Nb2Mo2AlC3 (niobium molybdenum aluminum carbide) (P6_3/mmc), point defect He_i / r2SCAN meta-GGA / binding energy of an extra helium atom to the host lattice -2.88 eV / excess volume of the cell with one added He atom over the pristine cell 6.1 Å³ / difference in total cell magnetic moment (with minus without one interstitial He atom) 0.00 Bohr magnetons
Ni4B3 (nickel boride) (C2/c), point defect He_i / r2SCAN meta-GGA / binding energy of an extra helium atom to the host lattice -3.42 eV / excess volume of the cell with one added He atom over the pristine cell 9.1 Å³ / difference in total cell magnetic moment (with minus without one interstitial He atom) 0.00 Bohr magnetons
Ga2MoO6 (P42/mnm), interstitial He / r2SCAN meta-GGA / binding energy of an extra helium atom to the host lattice -1.67 eV / excess volume of the cell with one added He atom over the pristine cell 7.6 Å³ / difference in total cell magnetic moment (with minus without one interstitial He atom) 0.00 Bohr magnetons
Pd-Al compound Pd6Al5 (Immm), point defect He_i / r2SCAN meta-GGA / binding energy of an extra helium atom to the host lattice -1.51 eV / excess volume of the cell with one added He atom over the pristine cell 5.5 Å³ / difference in total cell magnetic moment (with minus without one interstitial He atom) 0.00 Bohr magnetons
ZnZr8N4 (zinc zirconium nitride) (I4/m), point defect He_i / r2SCAN meta-GGA / binding energy of an extra helium atom to the host lattice -2.36 eV / excess volume of the cell with one added He atom over the pristine cell 5.5 Å³ / difference in total cell magnetic moment (with minus without one interstitial He atom) 0.00 Bohr magnetons
LaO6RuSrZn (Pc), point defect He_i / r2SCAN meta-GGA / binding energy of an extra helium atom to the host lattice -1.72 eV / excess volume of the cell with one added He atom over the pristine cell 5.6 Å³ / difference in total cell magnetic moment (with minus without one interstitial He atom) 0.00 Bohr magnetons
NSiTi3 (Cmcm), point defect He_i / r2SCAN meta-GGA (remark: in a cell of 20 atoms) / binding energy of an extra helium atom to the host lattice -3.13 eV / excess volume of the cell with one added He atom over the pristine cell 3.6 Å³
Sc3SeS2 (Immm), interstitial He / r2SCAN meta-GGA / binding energy of an extra helium atom to the host lattice -2.28 eV / excess volume of the cell with one added He atom over the pristine cell 9.6 Å³ / difference in total cell magnetic moment (with minus without one interstitial He atom) 0.00 Bohr magnetons
orthorhombic CW2, point defect He_i / r2SCAN meta-GGA / binding energy of an extra helium atom to the host lattice -4.66 eV / excess volume of the cell with one added He atom over the pristine cell 5.4 Å³ / difference in total cell magnetic moment (with minus without one interstitial He atom) 0.00 Bohr magnetons
Sr2Nb8O11 (strontium niobium oxide) (I4/mmm), point defect He_i / DFT (PBEsol) / binding energy of an extra helium atom to the host lattice -1.19 eV / excess volume of the cell with one added He atom over the pristine cell 4.3 Å³ / difference in total cell magnetic moment (with minus without one interstitial He atom) 0.00 Bohr magnetons
AuC2Hf4N (R-3m), point defect He_i / r2SCAN meta-GGA / binding energy of an extra helium atom to the host lattice -2.34 eV / excess volume of the cell with one added He atom over the pristine cell 4.4 Å³ / difference in total cell magnetic moment (with minus without one interstitial He atom) 0.00 Bohr magnetons
ordered Hf0.5Ti0.5C (R-3m), point defect He_i / r2SCAN meta-GGA / binding energy of an extra helium atom to the host lattice -4.88 eV / excess volume of the cell with one added He atom over the pristine cell 6.3 Å³ / difference in total cell magnetic moment (with minus without one interstitial He atom) 0.00 Bohr magnetons
Hf4NbN5 (hafnium niobium nitride) (I4/m), point defect He_i / r2SCAN meta-GGA / binding energy of an extra helium atom to the host lattice -4.24 eV / excess volume of the cell with one added He atom over the pristine cell 6.5 Å³ / difference in total cell magnetic moment (with minus without one interstitial He atom) 0.00 Bohr magnetons
Sc4TiN5 (scandium titanium nitride) (I4/m), point defect He_i / r2SCAN meta-GGA / binding energy of an extra helium atom to the host lattice -3.49 eV / excess volume of the cell with one added He atom over the pristine cell 5.2 Å³ / difference in total cell magnetic moment (with minus without one interstitial He atom) 0.00 Bohr magnetons
delafossite CuO2Rh, point defect He_i / r2SCAN meta-GGA (remark: in a cell of 16 atoms) / binding energy of an extra helium atom to the host lattice -1.03 eV / excess volume of the cell with one added He atom over the pristine cell 3.2 Å³
ordered Hf1.5Zr0.5N (C2/m), point defect He_i / r2SCAN meta-GGA / binding energy of an extra helium atom to the host lattice -2.40 eV / excess volume of the cell with one added He atom over the pristine cell 3.2 Å³ / difference in total cell magnetic moment (with minus without one interstitial He atom) 0.00 Bohr magnetons